When the aqueous oxidation of the Si-H bond of Si(OSiH3)3-H (a cluster model of silicon's native oxide) by Cl2 (3 further explicit waters, etchant at 1 mol/L, one-step oxidation) is calculated with LC-ωPBE-D3(BJ)/SMD//B3LYP-D4 (remark: this method missed its lab check; the change with temperature is unreliable), the per-bond log10 TST rate (rate in s⁻¹) for 1 M etchant at T = 80 °C is 4.2.
When Si–Ge bond cleavage in Si(GeH3)(OH)2-GeH3 (a cluster model of SiGe) by HF2⁻ in aqueous solution (1 M etchant, 2 more waters treated explicitly, associative channel) is calculated with ωB97M-V/C-PCM//B3LYP-D4 (remark: this method missed its lab check; the change with temperature is unreliable; ωB97M-V's barriers for Ge and SiGe are far above those from measured etch rates), the per-bond log10 TST rate (rate in s⁻¹) for 1 M etchant at T = 80 °C is 4.7.
We ran r2SCAN-D4/SMD//B3LYP-D4 on water-induced Nb–O bond scission in aqueous NbO(OH)2-ONbO(OH)2 (a molecular model of Nb2O5) (hydrolysis in pure water, 3 additional explicit water molecules) (remark: this method missed its lab check; the change with temperature is unreliable; the metal has fewer neighbors than in many solids, so may react far more easily than its film; the metal may hold too few waters; ωB97M-V's barriers on metals are below measured ones; forms with a further bridge, which can be much lower, were left out) and found that its log10 of the reaction rate per bond in 1/s from the Eyring equation for pure water at 80 °C is 7.1 and its log10 of the reaction rate per bond in 1/s from the Eyring equation for pure water at 160 °C is 8.0.
We ran r2SCAN-D4/SMD//B3LYP-D4 on the aqueous cleavage of the Ga-O bond of Ga(OH)2(H2O)-OIn(OH)2(H2O) (a cluster model of an oxide of In, Ga, Zn or Sn, such as IGZO or ITO) by HF with H3O⁺ (with 3 extra waters treated explicitly, 1 mol L⁻¹ preassembled etchant, metal first coordinates the incoming group) (remark: this method missed its lab check; the change with temperature is unreliable; the metal has fewer neighbors than in many solids, so may react far more easily than its film; the metal may hold too few waters; ωB97M-V's barriers on metals are below measured ones; forms with a further bridge, which can be much lower, were left out) and found that its decadic logarithm of the Eyring–Polanyi rate per bond in s⁻¹ at 80 °C with the pre-formed etchant complex at 1 mol dm⁻³ is 8.3.
When acid hydrolysis of the Sn–O bond in the SnO2 cluster model Sn(OH)3-OSn(OH)3 by aqueous H3O⁺ (hydrolysis reaction, 4 additional explicit waters, etchant concentration 1 mol/L) is calculated with LC-ωPBE-D3(BJ)/SMD//B3LYP-D4 (remark: this method missed its lab check; the metal has fewer neighbors than in many solids, so may react far more easily than its film; the metal may hold too few waters; ωB97M-V's barriers on metals are below measured ones; forms with a further bridge, which can be much lower, were left out), the per-bond log10 TST rate (rate in s⁻¹) for 1 M etchant at T = 25 °C is 4.5.
When F⁻-induced Ge–Si bond scission in the SiGe model cluster GeH2F-SiH3 in water (adduct-free direct pathway, 1 M etchant, 3 added explicit waters) is calculated with ωB97M-V/C-PCM//B3LYP-D4 (remark: this method missed its lab check; the change with temperature is unreliable; ωB97M-V's barriers for Ge and SiGe are far above those from measured etch rates), the per-bond log10 TST rate (rate in s⁻¹) for 1 M etchant at T = 80 °C is -8.3.
We ran ωB97M-V/C-PCM//B3LYP-D4 on the Si–Si bond-breaking reaction in H2O solution between the NH2O⁻ anion and an edge Si(OH)F-Si unit of the H-saturated Si10 cage representing a silicon (100) facet (1 M etchant, 3 more waters treated explicitly, associative channel) (remark: this method missed its lab check; the change with temperature is unreliable) and found that its per-bond log10 TST rate (rate in s⁻¹) for 1 M etchant at T = 80 °C is 8.6.
We ran r2SCAN-D4/SMD//B3LYP-D4 on the aqueous oxidation of the Si-Ge bond of Si(OH)2-Ge on an edge of a ten-atom cage cut from silicon and capped with H, as on a (100) face, with Si elsewhere (a cluster model of SiGe) by HO2⁻ (3 extra explicit H2O, [etchant] = 1 M, multistep oxidation pathway) (remark: this method missed its lab check; the change with temperature is unreliable; ωB97M-V's barriers for Ge and SiGe are far above those from measured etch rates) and found that its per-bond log10 TST rate (rate in s⁻¹) for 1 M etchant at T = 80 °C is 6.5.
We ran ωB97M-V/SMD//B3LYP-D4 on GeH(SiH3)(OH)-H + OH⁻ (aqueous Ge-H cleavage, SiGe cluster model) (1 M etchant, 3 more waters treated explicitly, associative channel) (remark: this method missed its lab check; rough, as its top isn't a saddle; ωB97M-V's barriers for Ge and SiGe are far above those from measured etch rates) and found that its per-bond log10 TST rate (rate in s⁻¹) for 1 M etchant at T = 25 °C is -3.9 and its base-10 logarithm of the second-order rate constant per bond in L/(mol·s) from the Eyring equation at 25 °C and infinite dilution is -3.9.
We ran PBE0-D3(BJ)/SMD//B3LYP-D4 on Si(CH2SiH3)(OH)2–NHSiH3 + H2O (aqueous Si–N cleavage assisted by NH3, SiCN cluster model) (1 M etchant, 3 more waters treated explicitly, associative channel) (remark: this method missed its lab check; the change with temperature is unreliable; ωB97M-V's Si-N barriers are far below those from measured etch rates) and found that its per-bond log10 TST rate (rate in s⁻¹) for 1 M etchant at T = 80 °C is 1.0.
When water attack facilitated by H3PO4(aq) on the SiN_x model cluster Si(NH2)(OH)2-NHSiH3 with rupture of the Si–N bond (1 M etchant, 3 more waters treated explicitly, associative channel) is calculated with PBE0-D3(BJ)/SMD//B3LYP-D4 (remark: this method missed its lab check; the change with temperature is unreliable; another of the molecules may react from a side branch more easily; ωB97M-V's Si-N barriers are far below those from measured etch rates), the per-bond log10 TST rate (rate in s⁻¹) for 1 M etchant at T = 80 °C is 7.0 and the per-bond log10 TST rate (rate in s⁻¹) for 1 M etchant at T = 160 °C is 7.8.
We ran r2SCAN-D4/SMD//B3LYP-D4 on HF-induced splitting of Si(OH)F2-GeH3 (SiGe model cluster) at its Si–Ge bond under aqueous conditions (1 M etchant, 3 more waters treated explicitly, associative channel) (remark: this method missed its lab check; the change with temperature is unreliable; ωB97M-V's barriers for Ge and SiGe are far above those from measured etch rates) and found that its per-bond log10 TST rate (rate in s⁻¹) for 1 M etchant at T = 80 °C is 1.9.
When GeH(SiH3)2–SiH3 + H2O (aqueous Ge–Si cleavage assisted by NH3, SiGe cluster model) (adduct-free direct pathway, 1 M etchant, 3 added explicit waters) is calculated with r2SCAN-D4/SMD//B3LYP-D4 (remark: this method missed its lab check; the change with temperature is unreliable; ωB97M-V's barriers for Ge and SiGe are far above those from measured etch rates), the per-bond log10 TST rate (rate in s⁻¹) for 1 M etchant at T = 80 °C is -13.1.
When oxidation of the Si-H bond of SiH2(NH2)-H (H-rich nitride or polysilazane cluster model) by H2O2(aq) (3 extra explicit H2O, [etchant] = 1 M, multistep oxidation pathway) is calculated with DLPNO-CCSD(T)/CBS//B3LYP-D4 plus ωB97M-V/SMD solvation (remark: this method missed its lab check; the change with temperature is unreliable; probably overstates the barrier, as another protonated group would leave first), the per-bond log10 TST rate (rate in s⁻¹) for 1 M etchant at T = 80 °C is 0.3.
We ran PBE0-D3(BJ)/SMD//B3LYP-D4 on acid hydrolysis of the Sc–N bond in the ScN cluster model Sc(OH)F(H2O)-NHSc(OH)2(H2O) by aqueous H3O⁺ (hydrolysis reaction, 3 additional explicit waters, etchant concentration 1 mol/L) (remark: this method missed its lab check; the change with temperature is unreliable; the metal has fewer neighbors than in many solids, so may react far more easily than its film; the metal may hold too few waters; ωB97M-V's barriers on metals are below measured ones; forms with a further bridge, which can be much lower, were left out) and found that its per-bond log10 TST rate (rate in s⁻¹) for 1 M etchant at T = 80 °C is 5.3 and its per-bond log10 TST rate (rate in s⁻¹) for 1 M etchant at T = 160 °C is 6.5.
When HCl-induced splitting of Hf(OH)F2-OHf(OH)3 (HfO2 model cluster) at its Hf–O bond under aqueous conditions (with 3 extra waters treated explicitly, 1 mol L⁻¹ preassembled etchant, metal first coordinates the incoming group) is calculated with PBE0-D3(BJ)/SMD//B3LYP-D4 (remark: this method missed its lab check; the change with temperature is unreliable; the metal has fewer neighbors than in many solids, so may react far more easily than its film; the metal may hold too few waters; ωB97M-V's barriers on metals are below measured ones; forms with a further bridge, which can be much lower, were left out), the decadic logarithm of the Eyring–Polanyi rate per bond in s⁻¹ at 80 °C with the pre-formed etchant complex at 1 mol dm⁻³ is 3.8.